DFT results

amorphous Al2O3 with no surface termination, one impact of a neutral 15 eV Ar atom, incidence angle 0° from the normal, aiming point displaced 0.1 Å from the centre of the widest gap between the outermost atoms, closest approach of the incident line 0.60 Å to O 1.6 Å down and 1.78 Å to Al 1.7 Å down from the top, substrate temperature 0 K; r2SCAN (remark: not checked against measurements; one trajectory, not a mean; a learned potential made the glass; too near zero to tell its sign); reaction energy for initial slab + free projectile → relaxed slab + outgoing species at rest: 0.01 eV
α-cristobalite SiO2(101) with 4.9 single silanols per nm², after adding 2.5 HCl per nm², one impact of a neutral 25 eV Ar atom, incident along the normal, on a line that passes 1.64 Å from O 0.3 Å below the top and 1.97 Å from H at the top, slab at 0 K; RPBE on r2SCAN geometries (remark: not checked against measurements; a longer run might end differently; one trajectory, not a mean); reaction energy for initial slab + free projectile → relaxed slab + outgoing species at rest: 0.52 eV